Simulation summary

With HSE06, we obtain for a Ge dangling bond (backed by two Si and one Ge) with N in place of the Ge near the interface of SiO2 on relaxed Si0.5Ge0.5(001) (in the Si0.5Ge0.5, 1.4 Å away from interface 1) (remark: one site in one model; shallow levels aren't counted) a stable charge across the gap of Si0.5Ge0.5 of 0.00 e.